DFT results

Task: estimate the ωB97M-V//ωB97X-D3(BJ) result for the gas-phase dissociation SbH(iPr)2⁻ → Sb(iPr)2 + H⁻ (remark: not checked against measurements; the ion is at best metastable).
Answer: 0 K dissociation energy 1.37 eV

Q: What does ωB97M-V//ωB97X-D3(BJ) give for the gas-phase dissociation W(CO)4(py)⁺ → W(CO)3(py)⁺ + CO (py: pyridine) (remark: not checked against measurements; far from the other functionals)?
A: The 0 K dissociation energy is 1.53 eV.

Task: estimate the ωB97M-V//ωB97X-D3(BJ) result for the gas-phase dissociation TaCl4(hfac)⁻ → TaCl3(hfac) + Cl⁻ (hfac: hexafluoroacetylacetonato) (remark: not checked against measurements).
Answer: 0 K dissociation energy 3.12 eV

Q: What does ωB97M-V//ωB97X-D3(BJ) give for the gas-phase dissociation AsMe2(NiPr2)⁺ → AsMe(NiPr2) + CH3⁺ (remark: not checked against measurements; the ion is at best metastable)?
A: The 0 K dissociation energy is 5.24 eV.

Task: estimate the ωB97M-V//ωB97X-D3(BJ) result for the gas-phase dissociation Hf(NMe2)3(OAc)⁻ → Hf(NMe2)3 + OAc⁻ (remark: not checked against measurements; the ion is at best metastable).
Answer: 0 K dissociation energy 2.57 eV

Q: What does ωB97M-V//ωB97X-D3(BJ) give for the gas-phase dissociation ZrH(vinyl)3⁻ (rearranged) → Zr(vinyl)3⁻ (rearranged) + H (remark: not checked against measurements; a ground state's spin is unsure)?
A: The 0 K dissociation energy is 3.10 eV.

Task: estimate the ωB97M-V//ωB97X-D3(BJ) result for the gas-phase dissociation CoCp(py)⁺ → CoCp⁺ + pyridine (py: pyridine) (remark: not checked against measurements).
Answer: 0 K dissociation energy 2.67 eV

Task: estimate the ωB97M-V//ωB97X-D3(BJ) result for the gas-phase dissociation YCl2(OtBu)⁺ → YCl(OtBu) + Cl⁺ (remark: not checked against measurements).
Answer: 0 K dissociation energy 9.05 eV